DFT results

We ran PET-OMat-S (machine-learned potential) on La$_4$AsPBr$_4$ [C2/m, #12] (remark: doubtful: it includes the strain energy of another functional's geometry) and found that its formation energy referenced to the P$\bar{3}$m1 phases of La$_2$PBr$_2$ and La$_2$AsBr$_2$ is 0.685 meV per atom.